First-principles data

* MoOBr<sub>2</sub> adsorbed on Si-terminated t-MoSi<sub>2</sub>(112): rev-vdW-DF2 (remark: some starts fell apart, so it may be short-lived) length of the Mo–O bond in the adsorbed state 2.07 Å
* MoO<sub>2</sub>Cl<sub>2</sub> on the Si-terminated (110) surface of Mo<sub>3</sub>Si: rev-vdW-DF2 length of the Mo–O bond in the adsorbed state 2.06 Å